r2SCAN gives the (1 0 -2) facet of G-La2O7Si2 (space group #14) (La-terminated, with 2 O beneath) a surface energy of 0.8 J/m². r2SCAN gives the (11-20) facet of Au4Ca3 (space group #148) (terminated by half a layer of Au, with Ca beneath) a tensile surface stress averaged over directions of 0.3 N/m. r2SCAN predicts that the (1 0 1) facet of AuFe2MnN (space group #123) (MnFe-terminated, with FeAuN beneath) has a work function of 3.8 eV. r2SCAN+U gives the random-alloy phase of Ni0.75Zn0.25O (space group #225) a mean nearest neighbour distances (Ni–O) of 2.10 Å and a mean nearest neighbour distances (Zn–O) of 2.12 Å. r2SCAN predicts that the (010) surface of Dy2NiSn6 (space group Cmmm) (ending in 2 Sn over Ni) has a work function of 4.4 eV. r2SCAN predicts that the (1 0 0) facet of Al2Eu (space group #227) (Eu-terminated, with 2 Al beneath) has a work function of 2.4 eV. r2SCAN predicts that the (1 0 0) facet of IrSSb (space group #29) (SbS-terminated, with Ir beneath) has a filled surface states above valence top of 0.51 eV, an empty surface states below conduction bottom of 0.39 eV and a tensile surface stress averaged over directions of -0.3 N/m. r2SCAN predicts that the (10-11) facet of Co2NiV (space group #166) (terminated by half a layer of Ni, with 2 Co beneath) has an outer atoms move out from slab middle (Ni) of -0.10 Å.